Computed values

We ran r²SCAN on NbGeAs [P4/nmm, tetragonal] and found that its volume is 17.0 Å³ per atom.

When Hf2NiAl8 [P4/mmm, tetragonal] is calculated with r²SCAN, the volume is 16.2 Å³ per atom.